Calculations on Co3MoRuW (No. 160) with MGGAC yield a calculated bandgap of 0.00 eV.

With vdW-DF2, we obtain for Mg2Pb3S3Se2 (No. 44) (+2% (001) biaxial strain, out-of-plane dimension fixed) a calculated bandgap of 0.93 eV.